1. CoRh7 (space group No. 225), Rh-site Ag (Ag_Rh) (next to 12 Rh), substitution level 1/28: HSE06 (remark: not the ground state; doubtful) net spin moment of the cell 15.8 μB
2. CuSr2O2Cl (space group No. 166), Cl-site S (S_Cl), substitution level 1/4: r²SCAN+D4 net spin moment of the cell 1 μB, largest spin moment on one atom 0.189 μB
3. Al5GaPAs5 (space group No. 146), neutral As-site vacancy (V_As) (site 3 of 3), 24-atom supercell: PBEsol (remark: doubtful) net spin moment of the cell 0.404 μB, largest spin moment on one atom 0.031 μB
4. Al2SiTe (space group No. 122), Al-site Ge (Ge_Al), substitution level 1/16: r2SCAN (remark: doubtful) net spin moment of the cell 0.333 μB, largest spin moment on one atom 0.063 μB
5. zinc metagermanate (ZnGeO3) (space group No. 62), Ge-site B (B_Ge), 12.5% B doping: LDA net spin moment of the cell 1 μB, largest spin moment on one atom 0.522 μB
6. NbNi2 (space group Fd-3m), Ti substituting for Nb, 1 in 8: r2SCAN (remark: doubtful) net spin moment of the cell 11.25 μB, largest spin moment on one atom 0.697 μB
7. Al5GaN6 (space group No. 156), N-site C (C_N) (site 5 of 6), 16.7% C doping: WC (remark: doubtful) net spin moment of the cell 0.208 μB, largest spin moment on one atom 0.105 μB
8. CdMgCs2P2 (space group No. 115), neutral P-site vacancy (V_P), 24-atom supercell: SCAN+rVV10 (remark: doubtful) net spin moment of the cell 0.398 μB, largest spin moment on one atom 0.039 μB
9. K2PdF4 (space group P4/mmm), neutral F vacancy, 28-atom cell: r²SCAN+D3(BJ) net spin moment of the cell 1 μB, largest spin moment on one atom 0.598 μB
10. SnGe5 (space group P63mc), neutral Ge vacancy (site 4 of 5), 48-atom cell: HSE06 (remark: doubtful) net spin moment of the cell 0.500 μB, largest spin moment on one atom 0.227 μB
11. Cd4Se3Te (space group No. 38), neutral Cd-site vacancy (V_Cd) (next to 4 Se), 32-atom supercell: PBEsol+D3 (remark: doubtful: the moment doesn't fit the electron count, so bands are partly filled on this k-mesh) net spin moment of the cell 0.550 μB, largest spin moment on one atom 0.093 μB
12. Sr3CaF8 (space group I4/mmm), Na substituting for Ca, 1 in 4: N12 net spin moment of the cell 1.001 μB, largest spin moment on one atom 0.075 μB
13. Al4Ga4As5Sb3 (space group No. 156), Ga-site Zn (Zn_Ga) (site 2 of 4), substitution level 1/12: MN15 (remark: doubtful) net spin moment of the cell 0.000 μB, largest spin moment on one atom 0.000 μB
14. scheelite-type yttrium orthovanadate, vanadium-site Li (Li_V), substitution level 1/8: PBEsol net spin moment of the cell 4 μB, largest spin moment on one atom 0.677 μB
15. KCuS (space group P63/mmc), Ba substituting for K, 1 in 8: PBEsol+D3(BJ) (remark: doubtful) net spin moment of the cell 0.000 μB, largest spin moment on one atom 0.000 μB
16. BaYF5 (space group P4/mmm), neutral Y vacancy, 28-atom cell: SOGGA net spin moment of the cell 3 μB, largest spin moment on one atom 0.292 μB